DFT results

## ferroelectric orthorhombic HfO$_{2}$, aluminum-hydrogen pair ($\mathrm{Al_{Hf}}$–$\mathrm{H_{i}}$), charge -1, spin 1/2, about C1 symmetry, nucleus: Hf with 7 O at 2.05 to 2.44 Å, with the most spin
HSE06 hybrid DFT results
remark: hardly checked against measurements for such a metal; this charge is never the stable one; the electron may be partly the host's own; the orbital term is left out, and may be large; the isotropic part lacks core polarization
principal ¹⁷⁷Hf hyperfine value (smallest in size): -7.56 MHz
principal ¹⁷⁷Hf hyperfine value (middle in size): 8.19 MHz
principal ¹⁷⁷Hf hyperfine value (largest in size): -14.3 MHz